Simulation summary

Task: estimate the r²SCAN result for an O atom (bonded to 3 Ga; 2.75 Å from the defect) at an O vacancy (charge +2; the missing O was bonded to 2 Ga and 2 Zn; nearest metals Zn at 2.1 Å, Ga at 2.3 Å, Ga at 2.4 Å, Zn at 2.4 Å and Ga at 2.9 Å) in low-density amorphous structure of InGaZnO4 at 5.53 grams per cubic centimetre (remark: such values missed their lab check; a learned potential made the glass).
Answer: C_Q (e²qQ/h) of ¹⁷O 5.81 MHz and EFG tensor asymmetry 0.61